First-principles data

1. β-phase Si$_3$N$_4$(0001) with surface group densities of 6.0 nm⁻² (NH$_2$) and 6.0 nm⁻² (NH), reaction N-H* + N-Hf(NMe2)3* → (N)2Hf(NMe2)2* + HNMe2 (later ligand exchange; following N-H* + Hf(NMe2)4 → N-Hf(NMe2)3* + HNMe2; the grafted Hf is bonded to one NH and one NH2 of the surface), 1.50 nm² surface cell: rev-vdW-DF2//r2SCAN+rVV10 (remark: r2SCAN+rVV10 missed its lab check on barriers) activation energy E$_a$ 0.66 eV, E$_a$,rev (from adsorbed products) 0.63 eV, max(E$_j$ − E$_i$) over all states i and later states j of the reaction path, including the desorbed state 0.71 eV
2. H⁻ + PH(CF$_3$)⁺ (rearranged) ion-pair channel of gas-phase PH$_2$(CF$_3$) under electron impact: B2GP-PLYP-D3(BJ)//ωB97X-D3(BJ) (remark: not checked against measurements) reaction threshold energy from thermochemistry at 0 K 11.24 eV